First-principles data

DFT-LDA run on Ag2CaS2(11-20) (P-3m1, No. 164), 10.3 Å film (remark: doubtful: it includes the strain energy of another functional's geometry) finished: surface formation energy = 0.78 J/m²
PET-OMAD-S (machine-learned potential) run on Mg5In2Ga (I4/mmm) finished: formation energy = -0.10 eV atom⁻¹